DFT results

When N loss from NH2N* to give NH2* and N* on N-terminated ε-TaN(10-11) is calculated with harmonic transition-state theory on optB88-vdW//rev-vdW-DF2 (remark: the same calculation in rev-vdW-DF2 missed its lab check on barriers), the log10 kf(200 °C) in s⁻¹ is 10.0, the log10 kf(300 °C) in s⁻¹ is 10.6, the log10 kf(400 °C) in s⁻¹ is 11.1 and the log10 of the site-normalized backward rate constant in s⁻¹ at unit coverages, 300 °C is -10.0.